Computed values

Task: estimate the HSE06 (partly with r2SCAN force constants) + Boltzmann transport (3- and 4-phonon scattering) result for 4H-SiC in P63mc (4H polytype, averaged over directions) (remark: not checked against measurements).
Answer: phonon thermal conductivity of the isotopically pure crystal at 300 K 537 W/(m K)